First-principles data

r2SCAN-L predicts that hexagonal FeGe (P6/mmm) (+1.5% uniaxial strain along [0001]) has a total magnetic moment per atom of 0.92 μB per atom. When unstrained FeGe (B20, P213) is measured, the saturation moment per atom is 0.5 μB (bulk, field-saturated helimagnet).
LDA+U predicts that UKCsBr6 (F-43m) has a total magnetic moment per atom of 0.22 μB per atom.
r²SCAN gives Fe5Mn2Ti (I4/mmm) (+1.5% biaxial strain in the (001) plane) (remark: doubtful) a total magnetic moment per atom of 2.40 μB per atom.
v2-sregTM predicts that Sc2CrMnCSi2 (Cm) (Cm order with 100% unlike pairs) (remark: doubtful) has a total magnetic moment per atom of 0.05 μB per atom.
r²SCAN gives CuAl2-type Sn2Fe (+1.5% shear strain between [100] and [001]) a total magnetic moment per atom of 0.60 μB per atom.
GGA-PBEsol predicts that Al4Fe5Cr (P4/mmm) (remark: doubtful) has a total magnetic moment per atom of 0.14 μB per atom.
LAK predicts that Cu2MnMgN (P4/mmm) (remark: not the ground state) has a total magnetic moment per atom of 0.63 μB per atom.
TM predicts that Cu5NiPt4 (P4/mmm) (+2% biaxial strain in the (001) plane, other dimensions held) has a total magnetic moment per atom of 0.06 μB per atom.
BLYP+SOC gives Pu5Si3 (I4/mcm) a total magnetic moment per atom of 2.99 μB per atom.
ωB97X gives CsRb2MnO4 (I-42m) (at 0.5 GPa) a total magnetic moment per atom of 0.25 μB per atom.
WC predicts that BiMnCa2O6 (C2/m) (-2.4% uniaxial strain along [010]) has a total magnetic moment per atom of 0.29 μB per atom.
r²SCAN gives CoFe3Ni4 (P4/mmm) a total magnetic moment per atom of 1.65 μB per atom.